DFT results

Formula; Case; Method; Remark; Result
SiMe3(NHSiMe3) adsorbed on bare α-quartz SiO2(0001), closed by siloxane bridges; coverage 0.70 per nm², intact; rev-vdW-DF2//r2SCAN+rVV10; not checked against measurements; adsorption energy (negative if bound) -0.46 eV
AlMe3 adsorbed on fluorinated monoclinic HfO2(-111), with 18.3 F per nm²; coverage 0.76 per nm², intact; RPA@PBEsol//r2SCAN+rVV10; "not checked against measurements; partly dissociated, with a bond stretched by over 18%; counts from the monomer, though the vapour can be largely dimers; the surface is metastable, as it has a lower form; at best metastable, as a reacted form is lower in r2SCAN+rVV10; a bond of the surface opens"; adsorption energy (negative if bound) -0.84 eV
AlH(CH3)2* on Al-terminated Al3Ti(110); -; optB88-vdW//rev-vdW-DF2; "the same calculation in rev-vdW-DF2 missed its lab check; some starts fell apart, so it may be short-lived"; "adsorption energy (negative if bound) -1.43 eV; formation energy (against Al(s), CH4(g) and H2(g)) 0.18 eV"
SF6 adsorbed on β-Si3N4(0001) with 6.0 NH2 and 6.0 NH per nm²; coverage 0.67 per nm², intact; RPBE-D3//r2SCAN+rVV10; not checked against measurements; adsorption energy (negative if bound) -0.21 eV
SiH3 adsorbed on amorphous Al2O3 with 7.2 OH per nm²; coverage 0.90 per nm², intact; HSE06-D3//r2SCAN+rVV10; "not checked against measurements; one small patch, and a learned potential made the glass; the surface is metastable, as it has a lower form"; adsorption energy (negative if bound) -0.37 eV
Hf(NMe2)4 adsorbed on chlorinated rutile TiO2(110), with 2.6 terminal Cl and 2.6 bridging Cl per nm²; coverage 0.87 per nm², intact; rev-vdW-DF2//r2SCAN+rVV10; "not checked against measurements; partly dissociated, with a bond stretched by over 18%; the gap nearly closes, so it's sensitive to the cell and method; depends on the slab's thickness; at best metastable, as a reacted form is lower in r2SCAN+rVV10"; adsorption energy (negative if bound) -1.09 eV
Hf(NMe2)4 adsorbed on Mo(110), with half a layer of O in threefold hollows (2×1); coverage 0.89 per nm², intact; vdW-DF2; "not checked against measurements; partly dissociated, with a bond stretched by over 18%; at best metastable, as a reacted form is lower in r2SCAN+rVV10"; adsorption energy (negative if bound) -2.11 eV
acetone adsorbed on bare Si(100), with buckled dimers (p(2×2)); coverage 0.85 per nm², intact; HSE06-D3//r2SCAN+rVV10; the same calculation in r2SCAN+rVV10 missed its lab check; adsorption energy (negative if bound) -2.19 eV
NH3 adsorbate on Ru(10-11); -; optB88-vdW//rev-vdW-DF2; the same calculation in rev-vdW-DF2 missed its lab check; adsorption energy (negative if bound) -1.22 eV
RuCl3* on Al-terminated RuAl(100); -; RPBE//rev-vdW-DF2; "the same calculation in rev-vdW-DF2 missed its lab check; a bond is so stretched that an adsorbate may be little more than its pieces; some starts fell apart, so it may be short-lived"; "adsorption energy (negative if bound) -4.74 eV; formation energy (against Ru(s), HCl(g) and H2(g)) -2.54 eV"
HBr adsorbed on the clean GaN(10-10) surface; coverage 1.01 per nm², intact; ωB97M-V//r2SCAN+rVV10; "not checked against measurements; at best metastable, as a reacted form is lower in r2SCAN+rVV10"; adsorption energy (negative if bound) -0.62 eV
O2 precursor or reactant on a fluorinated hexagonal wurtzite ZnO(10-10) surface with 11.9 fluorine atoms per nm²; coverage 0.75 per nm², intact; r2SCAN+rVV10; "not checked against measurements; the surface is metastable, as it has a lower form"; adsorption energy (negative if bound) -0.19 eV
SiBr4 on bare C54-phase TiSi2(001); coverage 0.64 per nm², intact; optB88-vdW; "not checked against measurements; partly dissociated, with a bond stretched by over 18%; the thin slab distorts; the surface is metastable, as it has a lower form; at best metastable, as a reacted form is lower in r2SCAN+rVV10"; adsorption energy (negative if bound) -3.21 eV
adsorbed CH3CHO on the Si-terminated (011) facet of IrSi (axes chosen so that b < a < c); -; r2SCAN+rVV10//rev-vdW-DF2; the same calculation in rev-vdW-DF2 missed its lab check; "adsorption energy (negative if bound) -1.98 eV; formation energy (against CH4(g), H2O(g) and H2(g)) 0.89 eV"
CH2CHOH adsorbed on W(110); -; RPBE//rev-vdW-DF2; the same calculation in rev-vdW-DF2 missed its lab check; "adsorption energy (negative if bound) -0.96 eV; formation energy (against CH4(g), H2O(g) and H2(g)) 2.20 eV"
MoO2 adsorbed on the Si-terminated (10-11) surface of hexagonal MoSi2; -; RPBE//rev-vdW-DF2; the same calculation in rev-vdW-DF2 missed its lab check; "adsorption energy (negative if bound) -4.55 eV; formation energy (against Mo(s), H2O(g) and H2(g)) -0.97 eV"
pyridine adsorbed on diamond(100)-(2×1), with one H on each dimer atom; coverage 0.99 per nm², intact; HSE06-D3//r2SCAN+rVV10; not checked against measurements; adsorption energy (negative if bound) -0.42 eV
SiF3N(CH3)2 on Ni/Si-terminated NiSi(111); -; RPBE//rev-vdW-DF2; the same calculation in rev-vdW-DF2 missed its lab check; "adsorption energy (negative if bound) 0.42 eV; formation energy (against CH4(g), NH3(g), SiH4(g), HF(g) and H2(g)) -1.23 eV"
XeF2 adsorbed on 4H-SiC(0001) with monolayer OH termination of the top Si atoms; coverage 1.02 per nm², intact; rev-vdW-DF2//r2SCAN+rVV10; "not checked against measurements; an idealized termination"; adsorption energy (negative if bound) -0.26 eV
atomic Cl adsorbed on Al-terminated θ-CuAl2(001) precovered with 10.9 N per nm²; 1.46 nm² cell; RPBE//rev-vdW-DF2; "the same calculation in rev-vdW-DF2 missed its lab check on clean surfaces; the surface itself rearranges; may include a further rebuilding of the surface"; "adsorption energy (negative if bound) -3.45 eV; change in adsorption energy from the clean surface (positive if weaker) 0.13 eV"
EtOH adsorbed on a free monolayer of MoS2, with one top S in 16 missing; coverage 0.72 per nm², intact; r2SCAN+rVV10; not checked against measurements; adsorption energy (negative if bound) -0.36 eV
Ni(iPr-amd)2 adsorbed on Al/Ni-terminated NiAl(110) precovered with 12.2 Al per nm²; 1.64 nm² cell, iPr-amd: N,N'-diisopropylacetamidinate; optB88-vdW//rev-vdW-DF2; the same calculation in rev-vdW-DF2 missed its lab check on clean surfaces; adsorption energy (negative if bound) -2.15 eV
SiMe2Cl2 adsorbed on bare cubic TaN(100), distorted; coverage 0.65 per nm², intact; r2SCAN+rVV10; "this method missed its lab check; partly dissociated, with a bond stretched by over 18%; the thin slab distorts; the surface is metastable, as it has a lower form; at best metastable, as a reacted form is lower in r2SCAN+rVV10"; adsorption energy (negative if bound) -2.50 eV
BuSH adsorbed on bare RuO2(110); coverage 0.85 per nm², intact; rev-vdW-DF2; "the same calculation in r2SCAN+rVV10 missed its lab check; at best metastable, as a reacted form is lower in r2SCAN+rVV10"; adsorption energy (negative if bound) -2.13 eV